First-principles data

formula, space group, theory, remark, result
C₂₀H₈S₂, P2₁/c, r2SCAN+D3(BJ), doubtful, direction-averaged hole mass mh (harmonic mean) 2.789 m_e
Ta2Co5NiAl4, I4/mmm, HSE12s, -, density of electronic states g(E) within roughly 0.4 eV on either side of the Fermi level 0.277 states/eV per atom